First-principles data

| crystal | symmetry | system | functional | remark | principal ¹⁷⁷Hf hyperfine value (smallest in size) [MHz] | principal ¹⁷⁷Hf hyperfine value (middle in size) [MHz] | principal ¹⁷⁷Hf hyperfine value (largest in size) [MHz] |
|---|---|---|---|---|---|---|---|
| o-HfO2 | #29 | aluminum-tantalum pair (Al_{Hf}–Ta_{Hf}), charge +1, spin 1/2, about C1 symmetry, nucleus: Hf with 7 O at 2.02 to 2.46 Å, 2.46 Å from the atom with the most spin | hybrid DFT (HSE06) | the electron may be partly the host's own; the isotropic part lacks core polarization | -8.40 | -9.21 | -9.45 |